DFT results

Si monovacancy near the interface between Si3N4 and Si(111), 0.7 Å on the Si side of interface 1, site with 1 N and 3 Si bonded neighbours | HISS (remark: one site in one model; a nearby site is lower; a lower state of another sort isn't counted; the same calculation in HSE06 missed its lab check) | effective electron correlation energy, U_eff, of the defect in charge state -1 0.70 eV
beta-gallium(III) oxide (C2/m), pair made of Ga-site Be and Ga-site Ge, charge +1, spin 1/2, on the Ga site with 4 O at a mean 1.84 Å and the Ga site with 4 O at a mean 1.84 Å, about C1 symmetry, nucleus: Ga with 4 O at 1.84 to 1.87 Å, 3.35 Å from the atom with the most spin | DFT-HSE06 | ⁶⁹Ga nuclear quadrupole coupling eQV_zz/h 22.0 MHz | asymmetry parameter η 0.20 | spin density integrated over the atom's Voronoi cell 0.000 electrons
protonolysis reaction RhCl2F(g) + HF(g) → RhClF2(g) + HCl(g) | collision-limit rate theory on PW6B95-D3(BJ)//ωB97X-D3(BJ) (remark: the same calculation in ωB97M-V missed its lab check on rates; no saddle was found, and the real rate may be far lower) | upper bound on log10(k_∞/cm³ molecule⁻¹ s⁻¹) at 100 °C -17.3 | upper bound on log10(k_∞/cm³ molecule⁻¹ s⁻¹) at 200 °C -15.6 | upper bound on log10(k_∞/cm³ molecule⁻¹ s⁻¹) at 300 °C -14.5 | upper bound on log10(k_∞/cm³ molecule⁻¹ s⁻¹) at 400 °C -13.8
Si-decorated coherent Ir(111)/Ru(0001) interface, areal solute density 1/0.77 nm⁻², commensurate 1:1 surface cells, θ = 0°, ε(Ru) = 0.5%, 0.5% | DFT-PBEsol (remark: the same calculation in r2SCAN missed its lab check; an idealized interface, with no sites tried inside the Ru; the conductor would break within itself first) | effect of solute on work of separation, per solute atom, Rice-Wang (positive = cohesion-enhancing, negative = embrittling), Ru-side fracture surface carrying the solute -0.59 eV
prereaction complex for the ligand exchange Nb(CH3)3Cl2(g) + BH3(g) → NbH(CH3)2Cl2(g) + BH2CH3(g), singlet spin state | ωB97M-V//ωB97X-D3(BJ) (remark: not checked against measurements) | enthalpy relative to the separated reactants at 298 K -83.6 kJ/mol
the reaction Ir(acac)3* → Ir(CH3C(O)CC(CH3)O)(acac)2* + H* on Ir(211) precovered with 5.5 H per nm², 1.82 nm² cell, acac: acetylacetonate | r2SCAN+rVV10//rev-vdW-DF2 (remark: the same calculation in rev-vdW-DF2 missed its lab check on clean surfaces' barriers; any barrier to entering the layer is left out) | E_TS − E(gas-phase reactant) -1.70 eV
4H-silicon carbide, pair made of Si-site Sc and Si-site Sc, 4H polytype, charge -1, spin 1/2, on the quasi-cubic site of Si and the quasi-cubic site of Si, about C1 symmetry, nucleus: Sc with 4 C at 2.09 to 2.13 Å, part of the defect, 2.12 Å from the atom with the most spin | DFT-HSE06 (remark: not checked against measurements; the sign means little, as η is near 1) | nuclear quadrupole coupling constant of ⁴⁵Sc -12.2 MHz | asymmetry parameter η 0.97
the reaction CH3CHC* → CH2CHC* + H* on Al/Cu-terminated η2-CuAl(001) (axes b < c < a) | harmonic transition-state theory on RPBE//rev-vdW-DF2 (remark: the barrier may be too low, as DFT didn't follow the whole path) | log10(k_1/s⁻¹), forward step, T = 200 °C -1.1 | log10(k_1/s⁻¹), forward step, T = 300 °C 1.2 | log10(k_1/s⁻¹), forward step, T = 400 °C 2.8 | common logarithm of the rate constant of the back reaction in s⁻¹ per site, at 300 °C and unit coverages 6.2
outward diffusion of P at the Mo(110) surface, 1.8 P atoms/nm², from its most stable site up to 2.15 Å deep to that on the surface | r2SCAN+rVV10 on rescaled rev-vdW-DF2 geometries (remark: not checked against measurements; metastable, as a structure with a displaced host atom lies over 1 eV lower; the saddle leads to a state with a displaced host atom; not the effective barrier, as the route passes a lower minimum that would trap the atom) | E_TS − E_IS without zero-point energy 0.01 eV
bare zinc-blende ZnS(110), surface Zn atom (bonded to 3 S, and to N of the adsorbate; level with the adsorbate-free surface's top heavy atom) beside intact adsorbed SiMe3(NMe2), at a coverage of 0.82/nm² | r2SCAN+rVV10 | shortest Zn-S bond distance 2.30 Å | length of the longest zinc–sulfur bond 2.41 Å | Zn–N(ads) bond length 2.14 Å
H_i near the a-Al2O3/a-SiO2 interface, depth of 2.6 Å in amorphous Al2O3 from interface 1, 1 O neighbor(s) in charge state +1, 2 Al neighbor(s) in charge state -1 | DFT-HSE06 (remark: one site in one model; the H stays a proton, with its electrons on the stack's own atoms) | total spin moment in charge state 0 1 Bohr magnetons | shortest bond distance from the H atom, to a neighbouring O, charge state 0 0.984 Å | IAO partial charge on H (charge state 0) 0.35 e | largest local magnetic moment by Hirshfeld analysis, on Al, charge state 0 0.47 Bohr magnetons
amorphous 1:2:1 indium-gallium-zinc oxide, Ga atom (bonded to 5 O; 3.27 Å from the defect) at an O vacancy holding one H (charge -1; as H on metal; the missing O was bonded to 2 In, 1 Ga and 1 Zn; nearest metals Zn at 1.9 Å, In at 2.3 Å, In at 2.3 Å, Ga at 2.5 Å and In at 3.4 Å) | DFT-r2SCAN (remark: not checked against measurements; a learned potential made the glass; it may ionize in a larger cell; metals trap two of the electrons, and in HSE06 such forms are almost never as stable as charge +1; without the cell's charged background, about 0.2 eV higher per unit of positive charge; with the core hole its sign may differ) | initial-state gallium 1s core-electron binding energy minus its mean value in the film without defects -0.23 eV | ΔE_B(Ga 1s, initial state) with respect to the same site in the defect-free cell -0.09 eV